Calculations on the (100) facet of MgAg3 (space group #139) (6.1 Å film) with PW91 (remark: doubtful: it includes the strain energy of another functional's geometry) yield a surface formation energy of 0.87 J m⁻².
Calculations on a neutral Si vacancy defect (site 3 of 3) in ZrSi5C6 (space group #146) (24-atom cell) with DFT-PBEsol (remark: doubtful: the moment doesn't fit the electron count, so bands are partly filled on this k-mesh) yield a theoretical HOMO-LUMO gap of 0.000 eV.
Calculations on a neutral As-on-Ga antisite in ZB gallium monoarsenide (32-atom cell, As-rich) with DFT-PBE yield a formation energy of 1.25 eV.
With DFT-PBE, we obtain for the (100) facet of Co2NiAl (space group #139) (7.1 Å film) a surface formation energy of 2.19 J m⁻².